Simulation summary

When the etch step (*Ge)2(*GeH)GeH + H2O(g) + NH3(g) → (*Ge)2(*GeH)Ge(OH) + H2(g) + NH3(g) (H2O replacing H, with NH3 as the proton's relay) on H-terminated Ge(100)-(2×1) (one H per dimer atom) (computational cell spanning 1.28 nm² in the surface plane) is calculated with r2SCAN+rVV10, the Ge-O distance at the transition state (a bond that the reaction forms) is 1.87 Å, the N-H distance at the transition state (a bond that the reaction forms) is 1.03 Å, the H-H distance at the transition state (a bond that the reaction forms) is 1.07 Å, the scissile O–H bond length in the transition structure is 1.93 Å, the scissile N–H bond length in the transition structure is 1.25 Å and the scissile Ge–H bond length in the transition structure is 1.84 Å. We ran r2SCAN+rVV10 on the etch step (*Si)GeCl3 + H2O(g) → *SiH + GeCl3(OH)(g) (H2O breaking the last Ge-Si back bond) on hydrogen-terminated silicon (111) with one Si-H bond per top-layer atom (computational cell spanning 1.15 nm² in the surface plane) and found that its Ge-O distance at the transition state (a bond that the reaction forms) is 1.91 Å, its Si-H distance at the transition state (a bond that the reaction forms) is 1.91 Å, its scissile O–H bond length in the transition structure is 1.13 Å, its scissile Ge–Si bond length in the transition structure is 3.34 Å and its lower limit on the imaginary-mode frequency νi at the saddle point is 840 1/cm.